DFT results

We ran B3LYP-D4/C-PCM on the first intermediate in the aqueous cleavage of the Si-N bond of Si(NHSiH3)F2-NHSiH3 (a cluster model of silicon nitride) by H2F3⁻ (3 further explicit waters, etchant at 1 mol/L, associative path; at this point: adduct) and found that its Si(central)–N(leaving) bond length is 1.744 Å. We ran ωB97X-D3(BJ) on the vapor-phase conversion of IrF6 to Ir(CH3C(O)O)F5 by protonolysis with CH3C(O)OH (byproduct HF) and found that its r(Ir–O) for the bond formed in the first product is 2.02 Å, its Mayer bond order between the newly bonded Ir and O atoms in the first product is 0.60, its net atomic charge of Ir in the first product by Hirshfeld partitioning is 0.70 e, its length of the newly formed H–F bond in the second product is 0.93 Å and its Mayer bond index for the H-F bond formed in the second product is 0.97. When a Sb-on-Ga antisite defect (Sb_Ga) in zinc-blende gallium antimonide (F-43m, no. 216) (spin state with total moment 1 μB for defect charge +1 and 0 μB for defect charge 0) is calculated with DD-r2SCAN + one-dimensional multiphonon theory with HSE06 coupling (remark: such values missed their lab check badly, and real capture can be far faster), the electron-capture cross section of the +1 charge state at room temperature, direct multiphonon process is 3.3e-14 cm². We ran r2SCAN + one-dimensional multiphonon theory with HSE06 coupling on the As–As complex (As_N–As_N) in alpha-gallium nitride (spin state with total moment 1 μB for defect charge +1 and 0 μB for defect charge 0) (remark: such values missed their lab check badly, and real capture can be far faster) and found that its hole capture cross-section σp at room temperature via direct multiphonon emission, defect charge q = 0 before capture is 5.2e-15 cm². When an O atom (bonded to 1 In, 1 Ga and 2 Zn; 2.87 Å from the defect) at an O vacancy holding one H (charge +1; as H on metal; the missing O was bonded to 1 In, 1 Ga and 2 Zn; nearest metals Ga at 1.9 Å, Zn at 2.3 Å, In at 2.5 Å, Zn at 2.6 Å and Ga at 3.2 Å) in amorphous In-Ga-Zn-O (In:Ga:Zn = 3:2:1) is calculated with r²SCAN (remark: such values missed their lab check; a learned potential made the glass; includes a lasting rearrangement of the glass), the nuclear quadrupole coupling constant C_Q of ¹⁷O is -2.02 MHz and the asymmetry parameter η of the electric field gradient tensor is 0.85. We ran PBEsol on rescaled r2SCAN geometries on S trapped at a vacancy of Mo in tetragonal molybdenum disilicide (I4/mmm, no. 139) (S coordinated by 5 Si, vacancy formation energy included, S referenced to S2 gas and removed Mo to elemental Mo) (remark: not checked against measurements; vacancy energies converge slowly with the cell's size in this crystal) and found that its heat of solution without zero-point correction is 4.38 eV and its solution energy including r2SCAN zero-point energy is 4.41 eV. We ran r2SCAN-D4/SMD//B3LYP-D4 on the aqueous cleavage of the Si-O bond of Si(NH2)(OH)2-OSiH3 (a cluster model of silicon oxynitride) by OH⁻ with N(CH3)4⁺ (3 further explicit waters, etchant at 1 mol/L, its parts already together, associative path) (remark: this method missed its lab check; in ωB97M-V/SMD it lies below a neighboring minimum, so is no barrier from that side) and found that its free energy of the third activated complex (H transfer) relative to the sum of the individual reactant free energies at 25 °C is -16.9 kJ/mol. When (V_N + H) near the interface of polar-oriented GaN with overlying Si3N4 (interface 1, GaN (0001) (Ga face)/amorphous Si3N4, d = 1.5 Å into the Si3N4) is calculated with HISS (remark: one site in one model; a metastable level in HSE06; the passivant doesn't stay bonded at the defect; the defect moves or rebonds away from this site; the same calculation in HSE06 missed its lab check), the (+2/+1) charge transition level above the VBM of GaN is 2.71 eV and the (+1/0) charge transition level above the VBM of GaN is 1.43 eV. We ran optB88-vdW//rev-vdW-DF2 on SiH2CH3 on a C54 TiSi2(131) surface terminated by both Si and Ti atoms (indexed with a < b < c) (remark: the same calculation in rev-vdW-DF2 missed its lab check) and found that its E_form (ref. CH4(g), SiH4(g), H2(g)) is -1.17 eV. When Ag on the Mg site (Ag_Mg) in cubic magnesium oxide (Fm-3m, no. 225) (charge 0, spin 1/2, about D4h symmetry, nucleus: Mg with 6 O at 2.08 to 2.10 Å, 4.22 Å from the atom with the most spin, mean of 2 alike) is calculated with r2SCAN on HSE06 geometries, the ²⁵Mg nuclear quadrupole coupling constant is 0.70 MHz and the spin-up minus spin-down electron count in the atom's Voronoi cell is 0.009 electrons. We ran HSE06-D3(BJ)//r2SCAN+rVV10 on the etch reaction GeO2(s) + 4 Hhfac(g) → Ge(hfac)4(g) + 2 H2O(g) of GeO2 (bulk) (P42/mnm) (remark: only r2SCAN+rVV10 has a lab check's verdict) and found that its ΔE_overall per atom removed is 1.57 eV. When one N atom replacing one O atom in amorphous In-Ga-Zn oxide (In:Ga:Zn atomic ratio 2:3:1) (n-type limit (EF at the CBM), references ½N2 and ½O2) is calculated with HSE (remark: a learned potential made the glass; not checked against measurements, and a related check on crystals missed), the std. dev. of formation energy over sites, q = +1 is 0.53 eV. We ran DD-PBE0 on O-vacancy defect in a-In-Mg-Zn-O of metal composition In:Mg:Zn = 3:1:2 (atomic) (mean value over the sites) (remark: a learned potential made the glass; not checked against measurements; only 5 of 12 sites gave a value; in r2SCAN it would probably ionise first at most sites; a larger cell would probably lower r2SCAN's barrier at most sites) and found that its smallest single-jump barrier for the vacancy to move, charge 0 is 1.40 eV. When Mg on Al's site next to Mg on Al's site in theta-Al2O3 (C2/m) (charge 0, spin 1, on the Al site with 6 O at a mean 1.93 Å and the Al site with 6 O at a mean 1.93 Å, about Ci symmetry, nucleus: O with 2 Al at 1.71 to 1.73 Å and 1 Mg at 1.96 Å, 2.85 Å from the atom with the most spin, mean of 2 alike) is calculated with r2SCAN on HSE06 geometries, the nuclear quadrupole coupling constant of ¹⁷O is 2.37 MHz and the spin-up minus spin-down electron count in the atom's Voronoi cell is 0.050 electrons. When an O atom (neighbours Zn at 2.06 Å (which has 4 O), In at 2.14 Å (6 O), In at 2.28 Å (6 O), In at 2.28 Å (6 O); 2.49 Å from the defect) at interstitial H (charge -1; as H on metal; nearest metals Zn at 1.7 Å, In at 1.9 Å, In at 2.7 Å, In at 3.1 Å and In at 3.2 Å) in indium zinc oxide (amorphous, 2 In per 1 Zn) is calculated with HSE06 on r2SCAN geometries (remark: such values missed their lab check; a learned potential made the glass; usually not the lowest form at this charge), the nuclear quadrupole coupling constant C_Q of ¹⁷O is 3.36 MHz and the asymmetry parameter η of the electric field gradient tensor is 0.56. We ran HSE on extra O atom at an interstitial site near the amorphous HfO2/amorphous InGaZn4O7 interface (1.6 Å into a-HfO2 from interface 2, q = +2: 1 O neighbours, q = -2: 1 Hf + 1 In + 2 Zn neighbours) (remark: one site in one model; its depth differs with its charge) and found that its M_tot (spin) for charge state +1 is 1 μB, its shortest bond length of the O atom, to O, charge state +1 is 1.307 Å, its IAO charge of the O atom, charge state +1 is -0.18 e and its largest atomic Hirshfeld spin population, on O, charge state +1 is 0.55 μB. We ran HSE on the La–N complex (La_Hf–N_O) in ordered Hf0.5Zr0.5O2 (Pc, no. 7) (atomically ordered alloy, global-minimum geometry for each charge state q) (remark: not checked against measurements) and found that its relaxation volume of the defect with charge 0 is 14.4 Å^3, its formation energy sensitivity to equibiaxial tensile strain in the (001) plane for the defect with charge 0, ∂E_form/∂ε is -184 meV/% and its strain derivative of the defect formation energy under uniaxial tension along [100], charge state 0 is -91 meV/%. We ran r²SCAN on nitrogen on the oxygen site near the interface of a-HfO2 on a-In3GaZn2O8 (0.5 Å from interface 1 in a-In3GaZn2O8, coordinated by 1 Ga, 1 Hf and 1 Zn) (remark: one site in one model; shallow levels aren't counted; includes a wider rearrangement of the stack; a more oxidized form may be more stable) and found that its stable charge state q at EF = EV (amorphous In3GaZn2O8) is 5 e and its equilibrium defect charge in the n-type limit, EF = EC of amorphous In3GaZn2O8 is -1 e. We ran HSE on an As vacancy near the interface of Al2O3 on In0.5Ga0.5As(110) (9.1 Å into the In0.5Ga0.5As from interface 2, the lower (110) face of In0.5Ga0.5As against Al2O3, at a site bonded to 2 Ga + 2 In) (remark: one site in one model; one charge is only metastable; this method missed its lab check; includes rebonding) and found that its mass-weighted atomic displacement on charge capture or emission, ΔQ (+1/-1) is 20.9 amu^½ Å. We ran LAK on r2SCAN geometries on a Zn atom (neighbours O at 1.88, 1.93 and 1.98 Å; nearest metal Ga at 2.66 Å; 4.66 Å from the defect) with the most spin in its sphere at an O vacancy holding one H (charge 0; as H on metal; the missing O was bonded to 2 Ga and 1 Zn; nearest metals Ga at 1.7 Å, Zn at 2.0 Å, Ga at 2.3 Å, Zn at 3.2 Å and Ga at 3.3 Å) in amorphous In-Ga-Zn oxide (In:Ga:Zn = 1:3:6) (remark: a learned potential made the glass; this form is never the stable one in HSE06) and found that its integrated s spin density within the atom's PAW sphere is 0.072 electrons, its p-projected spin density integrated over the atomic PAW sphere is 0.080 electrons and its l = 2 spin population in the atom's PAW augmentation sphere is 0.000 electrons. We ran GGA-PBEsol on a single silver adatom on titanium (0001) subjected to 1.5% in-plane biaxial compression (remark: the program warned about an electronic state) and found that its shortest adatom–Ti bond length at the saddle point of the hop with the lowest activation energy is 2.67 Å, its adatom height at the transition state of the easiest hop, relative to the clean surface's outermost atom is 2.05 Å and its size of the adatom's Hirshfeld spin moment at the activated state of the easiest hop is 0.02 μB. When cation-deficient rocksalt Zn0.67Mg0.33O with 4.17% Ge and 4.17% compensating vacancies on the cation sublattice (cell and ions relaxed to zero stress, single Zn28Mg16Ge2O48 SQS cell) is calculated with HSE06 on r2SCAN+rVV10 geometries (remark: this method missed its lab check), the computed band-gap energy (counting any defect levels) is 3.61 eV. When the reaction O-VOCl2* + H2O → O-VCl2(OH)2* (addition across a double bond; following O-H* + VOCl3 → O-VOCl2* + HCl; the grafted V is bonded to one O of the surface) on hydroxylated (101) surface of α-cristobalite SiO2, 4.9 OH nm⁻², all single silanols (1.63 nm² simulation cell) is calculated with transition-state theory on RPBE//r2SCAN+rVV10 (remark: not checked against measurements), the log rate (base 10, s⁻¹ per free site) with the gas at 1 Torr as the initial state, at 100 °C is -12.6, the log rate (base 10, s⁻¹ per free site) with the gas at 1 Torr as the initial state, at 200 °C is -9.9, the log rate (base 10, s⁻¹ per free site) with the gas at 1 Torr as the initial state, at 300 °C is -8.1, the log rate (base 10, s⁻¹ per free site) with the gas at 1 Torr as the initial state, at 400 °C is -6.8, the log10(k/s⁻¹) from the adsorbed state at 100 °C is -6.3 and the log10(k/s⁻¹) from the adsorbed state at 200 °C is -2.6. We ran collision theory for hard spheres 5 Å across on the vapor-phase conversion of Al(CH3)3 to Al(CH3C(O)O)(CH3)2 by protonolysis with CH3C(O)OH (byproduct CH4) (remark: not checked against measurements; no saddle was found, and the real rate may be far lower) and found that its log10 rate constant (upper bound, cm3 molecule-1 s-1, 100 °C, high-P limit) is -9.4, its log10 rate constant (upper bound, cm3 molecule-1 s-1, 200 °C, high-P limit) is -9.4, its log10 rate constant (upper bound, cm3 molecule-1 s-1, 300 °C, high-P limit) is -9.3 and its log10 rate constant (upper bound, cm3 molecule-1 s-1, 400 °C, high-P limit) is -9.3. We ran r2SCAN on HSE06 geometries on the Mg–H complex (Mg_Hf–H_i) in orthorhombic hafnium oxide (Pca21, no. 29) (charge 0, spin 1/2, about C1 symmetry, nucleus: Mg with 7 O at 2.05 to 2.41 Å and 1 H at 2.16 Å, part of the defect, 2.1 Å from the atom with the most spin) (remark: this charge is never the stable one; the electron may be partly the host's own) and found that its ²⁵Mg nuclear quadrupole coupling constant is 7.43 MHz and its spin-up minus spin-down electron count in the atom's Voronoi cell is -0.005 electrons. We ran r²SCAN on Mo on the Ti site (Mo_Ti) in tetragonal strontium titanate (I4/mcm, no. 140) (charge +2, atom: O with 1 Mo at 1.90 Å, 1 Ti at 2.08 Å and 4 Sr at 2.71 to 2.92 Å, 1.9 Å from the defect) and found that its ground-state partial charge on oxygen from Bader analysis is -1.23 e and its Δq_Bader(O) relative to the pristine bulk is 0.08 e. We ran r2SCAN+rVV10 on the reaction Si-O + CH3OH → Si-OCH3 + H-O of one molecule with one Si-O bond in amorphous SiOCN containing 11 atomic percent hydrogen (modeled as Si40O40N18C10H14) (selected typical bond: 1.62 Å, target Si coordination: 2 O and 2 N, leaving O coordination: 2 Si, bond angle at that O: 130°, reported for the reaction's final state) (remark: the glass is a bond-switching model) and found that its QTAIM charge of the attacked Si center is 3.17 e, its q_Bader(leaving O) is -1.46 e, its Bader charge on the O atom of the molecule is -1.41 e and its net atomic charge of the transferred H from Bader analysis is 0.64 e. We ran vdW-DF2 on C2H6 on clean Al(111) (molecularly adsorbed at 0.91 per nm²) (remark: the same calculation in r2SCAN+rVV10 missed its lab check) and found that its adsorption energy, negative when adsorption is favourable is -0.20 eV. We ran LAK on r2SCAN geometries on an O atom (bonded to 3 In and 1 Ga; 3.21 Å from the defect) at an O vacancy (charge +2; the missing O was bonded to 2 In and 1 Ga; nearest metals In at 2.0 Å, Ga at 2.1 Å, Ga at 2.5 Å, In at 2.7 Å and Ga at 3.3 Å) in InGaZnO4 quenched into the amorphous state at 3 K ps⁻¹ (remark: such values missed their lab check; a learned potential made the glass; the sign means little, as η is near 1) and found that its nuclear quadrupole coupling constant C_Q of ¹⁷O is -1.53 MHz. When initially bare Ag(100), after adsorbing 3.0 F per nm² (1.33 nm² cell) is calculated with RPBE//r2SCAN+rVV10 (remark: r2SCAN+rVV10 missed its lab check on level shifts), the work function is 4.78 eV and the change in work function from the unmodified surface is 0.73 eV. We ran B3LYP-D4/C-PCM on the third transition state in the aqueous cleavage of the Ge-Ge bond of Ge(OH)2-Ge on an edge of a ten-atom cage cut from germanium and capped with H, as on a (100) face (a cluster model of germanium) by HF2⁻ (3 further explicit waters, etchant at 1 mol/L, associative path; at this point: 2 H transfers) and found that its Ge(central)–Ge(leaving) bond length is 4.283 Å and its magnitude of the unstable-mode frequency is 1280 1/cm. When a Ga atom (bonded to 4 O at 1.78 to 1.93 Å) in indium gallium oxide (amorphous, 3 In per 1 Ga) (quenched sample no. 6, free of defects) is calculated with r²SCAN (remark: such values missed their lab check; a learned potential made the glass; the sign means little, as η is near 1), the ⁷¹Ga C_Q is 20.8 MHz and the asymmetry parameter η of the electric field gradient tensor is 0.97.